* gas-phase dissociation Ga(CH2Ph)Cl2⁺ → Ga(CH2Ph)Cl + Cl⁺: ωB97M-V//ωB97X-D3(BJ) (remark: not checked against measurements) dissociation energy at 0 K 8.84 eV
* amorphous InGaZnO4 (cooled at 270 K/ps), O atom (bonded to 2 In and 1 Ga; 2.80 Å from the defect) at an O vacancy holding one H (charge -1; as H on metal; the missing O was bonded to 2 In and 1 Ga; nearest metals In at 1.8 Å, Ga at 2.1 Å, In at 2.4 Å, In at 3.5 Å and Ga at 3.5 Å): DFT-r2SCAN (remark: not checked against measurements; a learned potential made the glass; it may ionize in a larger cell; metals trap two of the electrons, and in HSE06 such forms are almost never as stable as charge +1; without the cell's charged background, about 0.2 eV higher per unit of positive charge; with the core hole its sign may differ) initial-state O 1s binding-energy shift (relative to its element's mean in the defect-free film) -0.49 eV, initial-state O 1s binding-energy shift (relative to the same atom without the defect) -0.46 eV
* S_Cu substitution at the (101)[010] STGB in θ-CuAl2, solute coverage of 4.34 nm⁻²: LAK + Landauer transport (remark: the same calculation in r2SCAN missed its lab check on pure metals' clean boundaries; a lower structure of the clean boundary exists; the solute changed the boundary's structure; may not be converged) specific resistance added to the clean boundary's 1.03 fΩ m², specific resistance 1.71 fΩ m², mean electron reflection probability 62.1 %, Landauer conductance per area 0.3631 ×10¹⁵ S/m²
* decomposition of surface-bound SiHBr to surface-bound SiH and bromine adatom on W(110): optB88-vdW//rev-vdW-DF2 (remark: not checked against measurements) reaction energy (each species adsorbed separately) -1.02 eV
* zinc-blende InP (F-43m), Sn on In's site, in the growth that favours it most, with chemical potentials relative to the elements of 0 eV for Sn and -0.58 eV for In: r2SCAN+rVV10 with HSE06 band edges + a hydrogenic model with r2SCAN's band mass (remark: not checked against measurements) formation energy with Fermi level at valence band top (charge 0) 0.62 eV
* rock-salt yttrium(III) phosphide (Fm-3m), cell and coordinates from the r²SCAN meta-GGA: r2SCAN + SOC + Boltzmann transport with a constant mean free path (remark: the same calculation in r2SCAN missed its lab check) ordinary weak-field Hall coefficient at 295 K (negative if electron-like) -18.2 ×10⁻¹⁰ m³/C
* dissociative ionization of gas-phase WOF4(AsH3) by electron impact to give WOF3(AsH3)⁺ + F + 2e⁻: r2SCAN-D4//ωB97X-D3(BJ) (remark: not checked against measurements) thermochemical threshold energy at 0 K 12.70 eV
* pair of neutral Sb and Hg atoms in vacuum, lowest-energy electronic solution found, classical scattering integral over the repulsive part of the pair potential, energy as ECM: scalar-relativistic ωB97M-V (remark: not checked against measurements) momentum-transfer cross section (at 100 eV) 5.87 Å², momentum-transfer cross section (at 300 eV) 3.90 Å², momentum-transfer cross section (at 1000 eV) 2.26 Å², momentum-transfer cross section (at 3000 eV) 1.27 Å²
* O vacancy with added F near the interface of amorphous HfO2 on monolayer MoS2, a-HfO2 side of interface 1, d = 1.1 Å: HSE06+D3(BJ) (remark: one site in one model; shallow levels aren't counted) stable charge across the gap of monolayer MoS2 1 e
* tetragonal SrCu2Si2 (I4/mmm), cell and coordinates from the r²SCAN meta-GGA: r2SCAN + SOC + Boltzmann transport with a constant mean free path (remark: the same calculation in r2SCAN missed its lab check) ordinary weak-field Hall coefficient at 295 K (negative if electron-like) (field along a) 0.592 ×10⁻¹⁰ m³/C, ordinary weak-field Hall coefficient at 295 K (negative if electron-like) (field along c) -0.167 ×10⁻¹⁰ m³/C, ordinary weak-field Hall coefficient at 295 K (negative if electron-like) (averaged over directions) 0.339 ×10⁻¹⁰ m³/C
* amorphous organosilicate dielectric (SiCOH) with a CH2 bridge fraction of 0.25 (model composition Si32C16O48H32), one HCl molecule, in the ring of 9 Si, 3 C and 6 O forming one cell's limiting constriction, whose centre lies 2.11 Å from the nearest atom of the undistorted network, shortest contact 1.87 Å for H···O: PBE0-D3(BJ) on r2SCAN+rVV10 geometries (remark: not checked against measurements; the glass is a bond-switching model; the top is approximate, as no saddle converged) barrier to permeation (highest point of the easiest path through the glass, relative to the free gas) 0.63 eV, barrier to diffusion (highest point of the easiest path through the glass, relative to the lowest site) 1.10 eV
* Cu (Fm-3m), F trapped at a vacancy, vacancies in equilibrium, under 1 bar of F2, if no compound forms: RPBE on rescaled r2SCAN geometries (remark: not checked against measurements; it has a very soft mode at the vacancy, so its vibrations are rough; beyond the dilute limit, so only a formal value) log10 of the solubility in F atoms per host atom (100 °C) 4.6, log10 of the solubility in F atoms per host atom (400 °C) 1.7, log10 of the solubility in F atoms per host atom (800 °C) 0.5
* wurtzite AlN with La on 33.3% of the cation sites, (0001) film at +1% biaxial strain, one quasi-random Al32La16N48 cell: r2SCAN+rVV10 (remark: this method missed its lab check) optical permittivity perpendicular to c 6.02, optical permittivity along c 5.97
* amorphous Si3N4 surface with 4.3 NH2 nm⁻² and 4.3 NH nm⁻², reaction N-[C4H8O]* + Hf(NEtMe)4 → N-Hf(NEtMe)3* + [C4H8O]NEtMe* (Hf(NEtMe)4 = tetrakis(ethylmethylamido)hafnium) at a full inhibitor layer of butanal (bound by butanal → C4H8O*; 0.9 per nm²), in-plane cell area 1.16 nm²: optB88-vdW//r2SCAN+rVV10 (remark: not checked against measurements; an unconfirmed saddle; crowded by its periodic images; its edge-sharing tetrahedra may be unusually reactive; one patch of a glass that a learned potential made; the slab has a lower form) activation barrier (from the adsorbed state) 2.57 eV
* am-SiO2 with a surface OH concentration of 4.1 per nm², O atom (in C2F3O2; bonded to C; accepting an H bond from O) of the adsorbed product of the step OH* + CF3COOH → O2CCF3* + H2O, adsorbate coverage of 0.69 per nm²: PBEsol ΔSCF on r2SCAN+rVV10 geometries (remark: not checked against measurements; one small patch, and a learned potential made the glass; the surface is metastable, as it has a lower form; the product may have lower forms) core-level O 1s binding-energy shift (relative to O bonded to C in gaseous CF3COOH) -0.59 eV
* decomposition of surface-bound CH3C(C)CHC(CH3)CHO to surface-bound CH3C(C)CHC(CH3)CO and hydrogen adatom on Ru(0001): harmonic transition-state theory on r2SCAN+rVV10//rev-vdW-DF2 (remark: the same calculation in rev-vdW-DF2 missed its lab check on barriers) log10 of the forward rate constant in s⁻¹ (200 °C) 13.0, log10 of the forward rate constant in s⁻¹ (300 °C) 13.0, log10 of the forward rate constant in s⁻¹ (400 °C) 13.0, log10 of the backward rate constant in s⁻¹ (300 °C, per site at unit coverages) 5.5
* aqueous conversion of [FeCl2(OH)(H2O)2] (distorted trigonal bipyramidal, sextet) to [FeCl2(OH)(H2O)3] (octahedral, sextet), water in the balanced reaction taken as liquid: ωB97M-V/SMD//B3LYP-D4 with no outer waters (remark: not checked against measurements) standard Gibbs energy change at 25 °C 3.7 kJ/mol
* zinc blende Ga0.75Sc0.25N with Gd on 16.7% of the cation sites, stress-free, one quasi-random Ga28Sc12Gd8N48 cell: DFT (LDA) (remark: not checked against measurements) lattice constant a 4.670 Å
* amorphous oxide with a metal composition of In:Ga:Zn = 1:2:1, Ga atom (neighbours O at 1.83, 1.86 and 1.87 Å; nearest metal Zn at 2.91 Å; 1.9 Å from the defect) with the most spin in its sphere at an O vacancy (charge +1; the missing O was bonded to 2 Ga and 1 Zn; nearest metals Zn at 1.8 Å, Ga at 1.9 Å, Ga at 2.3 Å, Ga at 2.9 Å and Ga at 3.6 Å): LAK on r2SCAN geometries (remark: a learned potential made the glass; this form is never the stable one in HSE06) net s spin on the atom (in its PAW sphere) 0.102 electrons, net p spin on the atom (in its PAW sphere) 0.105 electrons, net d spin on the atom (in its PAW sphere) 0.006 electrons
* gas-phase reaction e + RuH2Cl → RuHCl + H⁺ + 2e: r2SCAN-D4//ωB97X-D3(BJ) (remark: not checked against measurements; a species has a lower, rearranged form; a ground state's spin is unsure) thermochemical threshold energy at 0 K 16.19 eV
* amorphous oxide of Ga and Zn in the atomic ratio 5:1, O atom (bonded to 3 Ga; 2.76 Å from the defect) at interstitial H (charge -1; as H on metal; nearest metals Ga at 1.6 Å, Ga at 2.5 Å, Ga at 2.8 Å, Ga at 3.0 Å and Ga at 3.3 Å): HSE06 on r2SCAN geometries (remark: such values missed their lab check; a learned potential made the glass; usually not the lowest form at this charge) quadrupole coupling C_Q of ¹⁷O 5.56 MHz
* e + AuO → Au+ + O- + e (ion-pair production, gas phase): B2GP-PLYP-D3(BJ)//ωB97X-D3(BJ) (remark: not checked against measurements; includes a large, rough spin-orbit shift) thermochemical threshold energy at 0 K 9.91 eV
* gas-phase electron-impact dissociative ionization e + GaH(OH2) → GaH⁺ + H2O + 2e: CCSD(T)//ωB97X-D3(BJ) (remark: not checked against measurements) thermochemical threshold energy at 0 K 8.72 eV
* cubic trimolybdenum silicide (Pm-3n), (210) surface plane, outer planes as cut: Mo4Si/Mo/Si/Mo at depths of 0.0/0.5/1.1/1.6 Å: r2SCAN+rVV10//rev-vdW-DF2 (remark: not checked against measurements) work function 4.56 eV
* gaseous InMe(NiPr2), name: (diisopropylamido)(methyl)indium: binary-encounter-Bethe (BEB) theory on Hartree-Fock orbitals with an ωB97M-V threshold (remark: not checked against measurements) peak total electron-impact ionization cross section 25.3 Å², electron energy at the peak of the ionization cross section 75 eV
* HfZrO4 (Pc), vacancy of O next to a vacancy of O, polar orthorhombic phase, Hf and Zr in alternate (001) planes, charge -1, spin 1/2, on the O site with 2 Hf and 2 Zr at a mean 2.19 Å and the O site with 2 Hf and 2 Zr at a mean 2.19 Å, about C1 symmetry, nucleus: Hf with 6 O at 2.04 to 2.23 Å, 3.86 Å from the atom with the most spin: r2SCAN on HSE06 geometries (remark: this charge is never the stable one) net spin on the atom (in its Voronoi cell) 0.104 electrons
* an isolated pair of neutral Rb and Ba atoms, lowest electronic state found, spin-unrestricted: scalar-relativistic PBE0 (remark: unlike r2SCAN's) net number of unpaired spins (0.6 Å apart) 3
* C on B's site beside P on N's site in free-standing monolayer h-BN: DFT-HSE06 (remark: depends on the cell's size; not checked against measurements) formation energy when neutral (from graphite, black P, α-B and N2 gas) 7.42 eV
* alpha-Al2O3 (R-3c), Ta on Al's site, in its lowest form at each charge: DFT-r2SCAN (remark: not checked against measurements) relaxation volume (charge +1, Fermi level at the valence band top) 9.7 Å³, relaxation volume (charge +1, Fermi level at the conduction band bottom) 17.6 Å³
* (100) facet of δ-Ni2Si (b < a < c setting), Ni-terminated, with adsorbed OH, slab cell with a surface area of 1.05 nm²: rev-vdW-DF2 (remark: not checked against measurements; the surface itself rearranges) mean formation energy per adsorbate (7.6 per nm², against H2O(g) and H2(g)) -0.51 eV, mean formation energy per adsorbate (9.6 per nm², against H2O(g) and H2(g)) -0.45 eV, mean formation energy per adsorbate (11.5 per nm², against H2O(g) and H2(g)) -0.40 eV, mean formation energy per adsorbate (13.4 per nm², against H2O(g) and H2(g)) -0.21 eV
* amorphous oxide of In and Ga in the atomic ratio 2:1, O atom (neighbours In at 2.08 Å (which has 5 O), In at 2.15 Å (5 O), In at 2.15 Å (5 O), In at 2.42 Å (6 O)), pristine structure from quench run 1: DFT-r2SCAN (remark: not checked against measurements; a learned potential made the glass) initial-state O 1s binding-energy shift (relative to its element's mean in the defect-free film) -0.04 eV
* H-covered 2×2 GaN(0001) with adsorbed N adatoms, neutral Be atom on Ga's site, in-plane supercell area 1.05 nm²: r2SCAN+rVV10 (remark: this method missed its lab check; may include the trapping of the dopant's carrier; the polar slab has an unscreened field) segregation energy from the fifth atomic layer to the top atomic layer (a covered site) (negative if favourable) -0.06 eV